{"formula": "Pt₂AuZn₂", "sg": "#127", "xc": "r²SCAN", "states at the Fermi level [per eV per atom]": 0.26}
{"formula": "VCoNi6", "sg": "Amm2", "xc": "r²SCAN", "states at the Fermi level [per eV per atom]": 0.88}
{"formula": "La2IrCl", "sg": "R-3m", "xc": "r²SCAN+rVV10", "states at the Fermi level [per eV per atom]": 0.33}
{"formula": "W₅SiB₂", "sg": "#140", "xc": "r²SCAN", "states at the Fermi level [per eV per atom]": 0.48}
{"formula": "NiPtCu", "sg": "#129", "xc": "r²SCAN", "states at the Fermi level [per eV per atom]": 0.55}
{"formula": "CaLaNi₂P₂", "sg": "#164", "xc": "r²SCAN", "states at the Fermi level [per eV per atom]": 0.33}
{"formula": "IrAuIn₄", "sg": "#123", "xc": "r²SCAN", "states at the Fermi level [per eV per atom]": 0.46}
{"formula": "Ca₄Sb₂N", "sg": "#139", "xc": "r²SCAN+rVV10", "states at the Fermi level [per eV per atom]": 0.41}